With PBEsol, we obtain for Al self-diffusion along the coincidence interface of Al(111) with N-terminated TiN(111) (13:12 coincidence cell, rotation angle 16.1°, TiN strained by -1.7% and -1.7%) (remark: the same calculation in r2SCAN missed its lab check; an idealized interface; the clean interface may be only metastable) a VFE of Al of 0.56 eV and an energy required to form an Al self-interstitial of 1.66 eV.